Computed values

formula; symmetry; case; functional; remark; result
MgVI4; R-3m; +2.4% uniaxial strain along [11-20]; PBE0; -; maximum spin magnetic moment on a single atom 2.837 Bohr magnetons
Ge₂NiF₆; P3̄; -; r2SCAN+SOC; -; "maximum spin magnetic moment on a single atom 1.767 Bohr magnetons; magnitude of the largest atomic orbital magnetic moment 0.094 Bohr magnetons"
MnNb₂O₆; C2/m; -; MS2; -; maximum spin magnetic moment on a single atom 4.426 Bohr magnetons
MnHfF₆; R3̄; -; AM05; -; maximum spin magnetic moment on a single atom 4.624 Bohr magnetons
MgCrTeO₆; P312; -; HSE06; -; maximum spin magnetic moment on a single atom 1.785 Bohr magnetons
VF2Cl2; P2/c; at 3 GPa; r2SCAN+D3(BJ); -; maximum spin magnetic moment on a single atom 0.905 Bohr magnetons
GdCuO₂; P6₃/mmc; -2% isotropic strain within the (0001) plane; HSE06; -; "maximum spin magnetic moment on a single atom 6.930 Bohr magnetons; E(ε) − E(0) 8.110 meV/atom; avg. in-plane stress (+ = tension) -4.128 GPa"
xenotime-type GdAsO₄; -; [110]–[001] shear strain: +3.38%; PBE0; -; "maximum spin magnetic moment on a single atom 6.945 Bohr magnetons; E(ε) − E(0) 2.830 meV/atom; shear stress component 1.972 GPa"
Gd₆TeO₁₂; R3̄; -; HISS; -; maximum spin magnetic moment on a single atom 6.912 Bohr magnetons
MnZnCl₂; C2/m; using the MnHgCl₂ cell parameters; WC; -; maximum spin magnetic moment on a single atom 4.266 Bohr magnetons
CsLiMnTe2; I-4m2; +0.8% biaxial strain in the (001) plane; PBEsol+U; not the ground state; maximum spin magnetic moment on a single atom 4.537 Bohr magnetons
MnGa₂S₃O; P1; -; HSE06; doubtful: two programs disagree under PBEsol; maximum spin magnetic moment on a single atom 4.246 Bohr magnetons